We ran HSE06 hybrid DFT on an amorphous ZrO2 layer between Pt(111) electrodes (interface-2) (remark: one small model of the interface; run without spin; this method failed its lab check) and found that its electron barrier height Φ_B,n at the electrode/oxide interface is 3.15 eV.

When a stack of amorphous HfO2 between TiN(001) electrodes (interface 1) is calculated with GGA-PBEsol (remark: one small model of the interface; the same calculation in HSE06 failed its lab check), the electron barrier height Φ_B,n at the electrode/oxide interface is 0.93 eV.

We ran LAK on an amorphous Al2O3 layer between Mo(110) electrodes (interface-1) (remark: one small model of the interface; the same calculation in HSE06 failed its lab check) and found that its electron barrier height Φ_B,n at the electrode/oxide interface is 1.63 eV.

When a stack of monoclinic HfO2(010) between W(110) electrodes (interface-1) is calculated with HSE06 hybrid DFT (remark: one small model of the interface; this method failed its lab check), the electron barrier height Φ_B,n at the electrode/oxide interface is 1.43 eV.

When a stack of amorphous ZrO2 between TiN(001) electrodes with 5.2 more O per nm² (interface 1) is calculated with LAK (remark: one small model of the interface; the same calculation in HSE06 failed its lab check), the electron barrier height Φ_B,n at the electrode/oxide interface is 1.77 eV.

We ran GGA-PBEsol on an amorphous SiO2 layer between (110)-oriented molybdenum electrodes with an added O coverage of 1.8 nm⁻² (interface-2) (remark: one small model of the interface; the same calculation in HSE06 failed its lab check) and found that its electron barrier height Φ_B,n at the electrode/oxide interface is 2.23 eV.

When a stack of amorphous Ta2O5 between TiN(001) electrodes with 5.2 extra O atoms/nm² (interface-2) is calculated with HSE06 hybrid DFT (remark: one small model of the interface; this method failed its lab check), the electron barrier height Φ_B,n at the electrode/oxide interface is 2.02 eV.

We ran HSE06 hybrid DFT on a stack of orthorhombic Hf0.5Zr0.5O2 between TiN(111) electrodes with 5.6 more O per nm² (interface-1) (remark: one small model of the interface; run without spin; this method failed its lab check) and found that its electron barrier height Φ_B,n at the electrode/oxide interface is 0.32 eV.